DFT results

- monoclinic ZrO2(-111) with a bridging hydroxyl coverage of 4.5 OH/nm², reaction O-H* + Ti(NMe2)4 → O-Ti(NMe2)3* + HNMe2 (first ligand exchange), 1.33 nm² simulation cell: r2SCAN+rVV10 r(Ti-O), bond formed, in the product geometry 1.85 Å
- amorphous Ta2O5 with a surface OH concentration of 4.7 per nm², reaction O-H* + Ti(OiPr)4 → O-Ti(OiPr)3* + iPrOH (first ligand exchange), 1.27 nm² simulation cell: r2SCAN+rVV10 (remark: one patch of a glass that a learned potential made) r(Ti-O), bond formed, in the product geometry 1.79 Å
- (0001)-oriented β-Si3N4 covered by NH2 and NH species at respective areal densities of 6.0 and 6.0 per nm², etch step (*N)2TiF2 + H2O(g) → (*N)TiF2(OH) + *NH (H2O breaking the Ti-N back bond; once the site has reacted with 1 HF; Ti in place of the reacting Si atom; the site also has a dative bond to *NH2), lateral cell size: 1.50 nm²: r2SCAN+rVV10 length of the new titanium–oxygen bond in the reaction product 2.00 Å, length of the new nitrogen–hydrogen bond in the reaction product 1.03 Å